Calculated properties

| formula | space group | case | theory | remark | formation energy from the elements [eV per atom] |
|---|---|---|---|---|---|
| InAlPAs | R3m | - | PBEsol | - | -0.3 |
| TiOCl | Pmmn | sheet, 1 layer | r²SCAN+rVV10 | doubtful: it includes the strain energy of another functional's geometry | -2.6 |
| Li$_{2}$TaNbO$_{6}$ | #38 | - | PBE | doubtful: it includes the strain energy of another functional's geometry | -2.6 |
| HfSn2Se6 | C2/m | sheet, 1 layer | PBE | doubtful: it includes the strain energy of another functional's geometry | -0.6 |
| Hf$_{2}$CSi | #26 | - | PBE | doubtful: it includes the strain energy of another functional's geometry | -0.4 |
| tungsten sulfoselenide | - | nanosheet | PBEsol | - | -0.7 |
| HfZrSn2O8 | P222 | - | SevenNet-0 (machine-learned potential) | - | -2.5 |
| Li$_{3}$ZnSn | #160 | - | PBE | - | -0.3 |